Calculated properties

With r2SCAN meta-GGA, we obtain for CuAu$_{2}$TaTe$_{4}$ [P$\bar{4}$2m] (temperature: 600, carriers: electrons, doping: 19) an electron mobility μ$_{e}$ at 600 K along the second-highest-mobility axis (AMSET) of 15 cm²/Vs, a Fröhlich scattering fraction for electrons in the impurity-free crystal at 600 K of 86 %, a 1/τ$_{POP}$ (electrons, pure crystal, 600 K) of 55.2 per ps, an AMSET-calculated mobility at 600 K for an electron concentration of 10¹⁹ cm⁻³ of 12 cm²/Vs, an electrical conductivity at an electron concentration of 10¹⁹ cm⁻³ and 600 K (AMSET) of 20 S/cm and a peak n-type thermoelectric power factor S²σ at 600 K along the most favorable axis, from AMSET of 30.2 μW/(cm K²).